LiCaBi (F-43m) by r2SCAN => theoretical density 4.52 g cm⁻³, E_compound − E_competing phases 104 meV/atom, cohesive energy per atom 2.84 eV atom⁻¹